First-principles data

the study of adsorption in HSE06 (starting from r2SCAN's structures) predicts that a (111) slab of auricupride (Cu3Au) has an adsorption energy of O by HSE06 of 1.44 eV, an adsorption energy of OH by HSE06 of 0.30 eV and an adsorption energy of O less that of OH by HSE06 of 1.14 eV.
r2SCAN+rVV10 predicts that Mg7Hg8TcSe8S8 (R3m) has a volume of 26 Å³ per atom.
r2SCAN+rVV10 gives a (100) slab of In2Ti3O7 (P21/m) a surface energy of 0.2 J/m².
DFT (r2SCAN) gives Pa2MnCo5B2 (P4/mbm) a formation energy of -0.3 eV per atom.